Task: estimate the the RPA on a reaction (on r²SCAN's orbitals) result for tulameenite (CuFePt$_2$).
Answer: energy released on reaction with solid S (RPA) 0.65 eV per S atom